ZrNiSi (space group F-43m)
functional: r2SCAN
density: 6.08 g/cm³
energy above competing phases: 60 meV/atom
cohesive energy: 5.88 eV/atom

P4N3Cl11 (space group P1, no. 1)
functional: r2SCAN
density: 1.83 g/cm³
energy above competing phases: 23 meV/atom
cohesive energy: 3.06 eV/atom